DFT results

When Co2Rb2O3 (Pnma) is calculated with r2SCAN+U, the E_f is -1.28 eV/atom.
When Sc3RuZn8 (P3m1) is calculated with DFT-r2SCAN, the g(E_F) is 0.55 per eV per atom.
We ran DFT-r2SCAN on Ga6CuRh (Cmmm) and found that its imaginary part of the dielectric constant due to interband transitions at 0.5 eV is 83, its imaginary part of the dielectric constant due to interband transitions at 0.75 eV is 49, its imaginary part of the dielectric constant due to interband transitions at 1 eV is 37, its imaginary part of the dielectric constant due to interband transitions at 1.25 eV is 28, its imaginary part of the dielectric constant due to interband transitions at 1.5 eV is 25 and its imaginary part of the dielectric constant due to interband transitions at 2 eV is 17.
When CuNi4Y (P-6m2) is calculated with DFT-r2SCAN, the electric field gradient V_zz at Y is 6.00 ×10²¹ V/m², the η_Q(Y) is 0.00, the electric field gradient V_zz at Cu is -4.82 ×10²¹ V/m², the η_Q(Cu) is 0.00, the modulus of the copper nuclear quadrupole coupling e²Qq/h is 25.6 MHz and the highest ν_NQR(Cu) is 12.8 MHz.
When TiLiNaS3 (P21/m) is calculated with r2SCAN with spin–orbit coupling, the VB spin splitting is 0.00 meV, the valence-band spin-splitting coefficient α is 0.00 eV Å, the conduction-band spin splitting is 0.00 meV and the spin-splitting coefficient α_CB is 0.00 eV Å.
When Tl3AtBr2 (Immm) is calculated with r2SCAN+rVV10, the VBM-referenced center of mass of the occupied Br 4p partial DOS is -2.34 eV.
We ran r2SCAN shifted to the HSE06 gap on Ba2CuF6 (Cmce) and found that its index of refraction for a-polarized light (589 nm) is 1.55, its index of refraction along b at a wavelength of 589 nm is 1.59 and its index of refraction along c at a wavelength of 589 nm is 1.58.
We ran DFT-r2SCAN on Ni2DyGe2 (I4/mmm) and found that its colour parameter L* is 68, its color coordinate a* is 1, its b* is -2 and its chroma C* is 2.
We ran DFT-r2SCAN on SnNi8Sc3 (R3m) and found that its B_0 is 159 GPa.
We ran DFT-r2SCAN on Sr2ScRh4As3 (P-4m2) and found that its E_f is -0.93 eV/atom.
When In2LaCsCl6 (R3) is calculated with DFT-HSE06, the calculated E_g is 4.26 eV.
We ran DFT-r2SCAN on AlAu6Ba2Ge (Immm) and found that its intraband plasma frequency is 4.22 eV, its root-mean-square Fermi velocity is 7.61 ×10⁵ m/s, its electrical resistivity times electron MFP is 22.0 ×10⁻¹⁶ Ω m², its minimum plasma frequency is 4.07 eV, its largest principal value of ω_p is 4.31 eV and its ρλ along the most favorable axis is 21.4 ×10⁻¹⁶ Ω m².